rVV10 run on trigonal Bi2 Pb2 Po2 S3 in #164, Se atom occupying a Po lattice site, 1-in-8 replacement finished: substitution energy = -0.43 eV
DFT (LDA) run on La3NTe3 in C2/m, P substituting for N, 1 in 4 finished: substitution energy = 2.77 eV
DFT-r2SCAN run on trigonal Bi2 Fe1 Hf3 Zr3 in #157, Na atom occupying a Zr lattice site, 1-in-9 replacement finished: substitution energy = 1.17 eV
DFT-PBEsol run on orthorhombic C4 Fe1 K2 O4 in #70, Co atom occupying a Fe lattice site, 1-in-4 replacement finished: substitution energy = 2.19 eV